Computed values

## Li2CdGeO4 in Pmn21
DFT-r2SCAN results
constant-volume specific heat capacity at 298 K: 0.559 J/g·K

## tetragonal Mg2ZnMnO4 in I-42m, tetragonal
r2SCAN+U results
constant-volume specific heat capacity at 298 K: 0.656 J/g·K

## orthorhombic NaCuPO4 in P212121, orthorhombic
DFT-r2SCAN results
constant-volume specific heat capacity at 298 K: 0.676 J/g·K

## trigonal Ca2Mg(CO3)3 in P31c, trigonal
DFT-r2SCAN results
constant-volume specific heat capacity at 298 K: 0.819 J/g·K

## tetragonal BaSeS2 in P-421m, tetragonal
r2SCAN+rVV10 results
constant-volume specific heat capacity at 298 K: 0.332 J/g·K

## monoclinic LaBiO2Se in P21/m, monoclinic
DFT-r2SCAN results
constant-volume specific heat capacity at 298 K: 0.243 J/g·K

## ZnPdTeO6 in P-31c
DFT-r2SCAN results
constant-volume specific heat capacity at 298 K: 0.412 J/g·K

## Na4BiIn3S8 in R-3m
DFT-r2SCAN results
constant-volume specific heat capacity at 298 K: 0.415 J/g·K

## Hf2N2Se in P63/mmc
DFT-r2SCAN results
constant-volume specific heat capacity at 298 K: 0.215 J/g·K

## BaFeF4 in Cmc21
r2SCAN+U results
constant-volume specific heat capacity at 298 K: 0.499 J/g·K

## tetragonal CuMn2InSe4 in I-42m, tetragonal
r2SCAN+rVV10 results
constant-volume specific heat capacity at 298 K: 0.314 J/g·K

## AgSnO(AsO4) in C2/c
DFT-r2SCAN results
constant-volume specific heat capacity at 298 K: 0.397 J/g·K

## rhombohedral Ti2FeNiSb2 in R3m, rhombohedral
DFT-r2SCAN results
constant-volume specific heat capacity at 298 K: 0.301 J/g·K

## gamma-Ca2SiO4 in Pnma
DFT-r2SCAN results
constant-volume specific heat capacity at 298 K: 0.726 J/g·K

## monoclinic RbMnF4·H2O in C2/c, monoclinic
r2SCAN+U results
constant-volume specific heat capacity at 298 K: 0.696 J/g·K

## orthorhombic potassium monophosphide in P212121, orthorhombic
r2SCAN+rVV10 results
constant-volume specific heat capacity at 298 K: 0.661 J/g·K